Al3AgCa2 (No. 194) by r2SCAN => bulk modulus 63 GPa
Sn2Mg2La (No. 139) by r2SCAN => plasma frequency 4.34 eV, rms Fermi velocity 6.48 ×10⁵ m/s, resistivity times mean free path 17.7 ×10⁻¹⁶ Ω m², lowest plasma frequency 3.43 eV, highest plasma frequency 5.74 eV, resistivity times mean free path along best axis 10.9 ×10⁻¹⁶ Ω m²